DFT results

With r2SCAN meta-GGA, we obtain for the Sc-Ti-Zn-Ga compound ScTiZnGa (F-43m) a largest spin magnetic moment in an atom-centered sphere of 1.03 μB.
With HSE06 hybrid DFT, we obtain for PtSe2Br2 (C2/m) a calculated minimum direct band gap of 1.49 eV, a calculated energy gap including spin-orbit interaction of 1.38 eV and a calculated lowest direct bandgap including spin-orbit interaction of 1.48 eV.